First-principles data

We ran harmonic transition-state theory on rev-vdW-DF2 on the reaction Ti(NH2)Cl3* → TiCl3* + NH2* on N/Ti-terminated TiN(100) (remark: this method missed its lab check on barriers) and found that its log10 of the forward rate coefficient in s⁻¹ at 200 °C is -4.8, its log10 of the forward rate coefficient in s⁻¹ at 300 °C is -1.6, its log10 of the forward rate coefficient in s⁻¹ at 400 °C is 0.8 and its log10 of the reverse rate constant in s⁻¹ at 300 °C, per site at unit coverages is 11.1.
When c-[C(CH2CH3)(O)CHCHCHCHCH]* + O* → c-[C(CH2CH3)(O)CHCCHCHCH]* + OH* on Ru(0001) is calculated with harmonic transition-state theory on optB88-vdW//rev-vdW-DF2 (remark: the same calculation in rev-vdW-DF2 missed its lab check on barriers), the log10 k_fwd (s⁻¹ per site, unit coverages) at 200 °C is -4.5, the log10 k_fwd (s⁻¹ per site, unit coverages) at 300 °C is -1.4, the log10 k_fwd (s⁻¹ per site, unit coverages) at 400 °C is 0.8 and the log10 of the reverse rate constant in s⁻¹ at 300 °C, per site at unit coverages is 7.0.
We ran harmonic transition-state theory on r2SCAN+rVV10//rev-vdW-DF2 on the reaction C2* → 2 C* on Al-terminated θ-CuAl2(001) (remark: the same calculation in rev-vdW-DF2 missed its lab check on barriers; the saddle has no imaginary mode on a rigid slab) and found that its log10 of the forward rate coefficient in s⁻¹ at 200 °C is -8.1, its log10 of the forward rate coefficient in s⁻¹ at 300 °C is -4.3, its log10 of the forward rate coefficient in s⁻¹ at 400 °C is -1.7 and its log10 of the reverse rate constant in s⁻¹ at 300 °C, per site at unit coverages is -1.7.
When the reaction HfNBr2* → HfNBr* + Br* on Hf/N-terminated HfN(100) is calculated with harmonic transition-state theory on rev-vdW-DF2 (remark: this method missed its lab check on barriers; the program warned about an electronic state), the log10 of the forward rate coefficient in s⁻¹ at 200 °C is 3.5, the log10 of the forward rate coefficient in s⁻¹ at 300 °C is 5.1, the log10 of the forward rate coefficient in s⁻¹ at 400 °C is 6.2 and the log10 of the reverse rate constant in s⁻¹ at 300 °C, per site at unit coverages is 8.3.
We ran harmonic transition-state theory on r2SCAN+rVV10//rev-vdW-DF2 on the reaction MoOBr2* → MoBr2* + O* on Mo(321) (remark: the same calculation in rev-vdW-DF2 missed its lab check on barriers; a pose with a barely broken bond is lower; further bonds break past the saddle) and found that its log10 of the forward rate coefficient in s⁻¹ at 200 °C is 10.8, its log10 of the forward rate coefficient in s⁻¹ at 300 °C is 11.2 and its log10 of the forward rate coefficient in s⁻¹ at 400 °C is 11.5.
We ran harmonic transition-state theory on rev-vdW-DF2 on the reaction AlH(CH3CH(CH3)O)* → Al(CH3CH(CH3)O)* + H* on Al-terminated Al3Ti(110) (remark: this method missed its lab check on barriers) and found that its log10 of the forward rate coefficient in s⁻¹ at 200 °C is 5.0, its log10 of the forward rate coefficient in s⁻¹ at 300 °C is 6.6, its log10 of the forward rate coefficient in s⁻¹ at 400 °C is 7.7 and its log10 of the reverse rate constant in s⁻¹ at 300 °C, per site at unit coverages is 10.7.
When Rh(CH2CHCH2)3* → Rh(CH2CHCH2)2(CH2CHCH)* + H* on Rh(211) is calculated with harmonic transition-state theory on r2SCAN+rVV10//rev-vdW-DF2 (remark: the same calculation in rev-vdW-DF2 missed its lab check on barriers; it probably has a faster way to split; the slab's lower magnetic state isn't used), the log10 of the forward rate coefficient in s⁻¹ at 200 °C is 8.2, the log10 of the forward rate coefficient in s⁻¹ at 300 °C is 9.0, the log10 of the forward rate coefficient in s⁻¹ at 400 °C is 9.6, the log10 of the reverse rate constant in s⁻¹ at 300 °C, per site at unit coverages is 2.5 and the log₁₀ of the surface reaction probability per collision from the gas phase at 300 °C is 0.0.
We ran harmonic transition-state theory on rev-vdW-DF2 on the reaction CHNH* → CH* + NH* on Si-terminated PtSi(011) (axes b < a < c) (remark: this method missed its lab check on barriers) and found that its log10 of the forward rate coefficient in s⁻¹ at 200 °C is -8.3, its log10 of the forward rate coefficient in s⁻¹ at 300 °C is -4.6 and its log10 of the forward rate coefficient in s⁻¹ at 400 °C is -1.9.
We ran harmonic transition-state theory on r2SCAN+rVV10//rev-vdW-DF2 on CH3CH(CH3)OH* → CH3C(CH3)OH* + H* on Ir(111) already carrying 11.6 × 10¹⁴ F adatoms/cm² (surface cell area 1.03 nm²) (remark: the same calculation in rev-vdW-DF2 missed its lab check on clean surfaces' barriers; the barrier may be too low, as DFT didn't follow the whole path; may be too fast, as any rise to the separated fragments isn't counted) and found that its log10 of the forward rate coefficient in s⁻¹ at 200 °C is 8.2, its log10 of the forward rate coefficient in s⁻¹ at 300 °C is 9.1 and its log10 of the forward rate coefficient in s⁻¹ at 400 °C is 9.7.
We ran harmonic transition-state theory on r2SCAN+rVV10//rev-vdW-DF2 on the conversion of Ta(NH)I2* + H* to Ta(NH)I* + HI* on the N termination of ε-TaN(10-11) (remark: the same calculation in rev-vdW-DF2 missed its lab check on barriers; no saddle, and the path may rise further) and found that its log10 k_fwd (s⁻¹ per site, unit coverages) at 200 °C is -18.8, its log10 k_fwd (s⁻¹ per site, unit coverages) at 300 °C is -13.3, its log10 k_fwd (s⁻¹ per site, unit coverages) at 400 °C is -9.5 and its log10 of the reverse rate constant in s⁻¹ at 300 °C, per site at unit coverages is 8.8.
When surface decomposition of CH2CNH* to CH2CN* + H* on the Si termination of TaSi2(10-12) is calculated with harmonic transition-state theory on optB88-vdW//rev-vdW-DF2 (remark: the same calculation in rev-vdW-DF2 missed its lab check on barriers), the log10 of the forward rate coefficient in s⁻¹ at 200 °C is 2.2, the log10 of the forward rate coefficient in s⁻¹ at 300 °C is 4.2, the log10 of the forward rate coefficient in s⁻¹ at 400 °C is 5.6, the log10 of the reverse rate constant in s⁻¹ at 300 °C, per site at unit coverages is 4.5 and the log₁₀ of the surface reaction probability per collision from the gas phase at 300 °C is 0.0.
When SiO* → O* + Si* on Si-terminated tetragonal MoSi2(112) is calculated with harmonic transition-state theory on optB88-vdW//rev-vdW-DF2 (remark: the same calculation in rev-vdW-DF2 missed its lab check on barriers; the surface itself rearranges), the log10 of the forward rate coefficient in s⁻¹ at 200 °C is 4.5, the log10 of the forward rate coefficient in s⁻¹ at 300 °C is 6.0 and the log10 of the forward rate coefficient in s⁻¹ at 400 °C is 7.0.
When the reaction MoF4* → MoF3* + F* on Mo/N-terminated β-Mo2N(001) is calculated with harmonic transition-state theory on optB88-vdW//rev-vdW-DF2 (remark: the same calculation in rev-vdW-DF2 missed its lab check on barriers), the log10 of the forward rate coefficient in s⁻¹ at 200 °C is 4.2, the log10 of the forward rate coefficient in s⁻¹ at 300 °C is 5.8, the log10 of the forward rate coefficient in s⁻¹ at 400 °C is 6.9 and the log10 of the reverse rate constant in s⁻¹ at 300 °C, per site at unit coverages is 7.9.
We ran harmonic transition-state theory on rev-vdW-DF2 on CN* → C* + N* on the Al-terminated (110) surface of Al3Ta (remark: this method missed its lab check on barriers) and found that its log10 of the forward rate coefficient in s⁻¹ at 200 °C is -1.9, its log10 of the forward rate coefficient in s⁻¹ at 300 °C is 0.7, its log10 of the forward rate coefficient in s⁻¹ at 400 °C is 2.5 and its log10 of the reverse rate constant in s⁻¹ at 300 °C, per site at unit coverages is 3.3.
When the reaction Sc(Me-amd)Cp2* → ScCp2* + Me-amd* on Al/Sc-terminated Al3Sc(111) (Me-amd: N,N'-dimethylacetamidinate) is calculated with harmonic transition-state theory on rev-vdW-DF2 (remark: this method missed its lab check on barriers; only an estimate, as no saddle converged), the log10 of the forward rate coefficient in s⁻¹ at 200 °C is 10.0, the log10 of the forward rate coefficient in s⁻¹ at 300 °C is 10.4, the log10 of the forward rate coefficient in s⁻¹ at 400 °C is 10.7, the log10 of the reverse rate constant in s⁻¹ at 300 °C, per site at unit coverages is 7.3 and the log₁₀ of the surface reaction probability per collision from the gas phase at 300 °C is 0.0.
We ran harmonic transition-state theory on RPBE//rev-vdW-DF2 on the reaction SiCl2OC(CH3)(CHC(CH3)(O))* → SiClOC(CH3)(CHC(CH3)(O))* + Cl* on Ni/Si-terminated NiSi(010) (axes b < a < c) and found that its log10 of the forward rate coefficient in s⁻¹ at 200 °C is 7.3, its log10 of the forward rate coefficient in s⁻¹ at 300 °C is 8.2, its log10 of the forward rate coefficient in s⁻¹ at 400 °C is 8.8 and its log10 of the reverse rate constant in s⁻¹ at 300 °C, per site at unit coverages is 5.2.